compound & system & method & Cl-C distance at the transition state (a bond that the reaction breaks) [Å] & lower bound on the transition state's imaginary frequency [cm-1] \\
\hline
bare wurtzite ZnO(10-10) & etch step CH3Cl(g) → CH3 (on 1 O) + Cl (on 2 Zn) (CH3Cl breaking its C-Cl bond), 1.34 nm² cell & r²SCAN+rVV10 & 2.27 & 495 \\
monolayer MoS2, with one top S in 16 missing & etch step CCl4(g) → CCl3 (near the surface, with no covalent bond to it) + Cl (on 3 Mo) (CCl4 breaking its C-Cl bond), 1.40 nm² surface cell & r²SCAN+rVV10 & 2.10 & 162 \\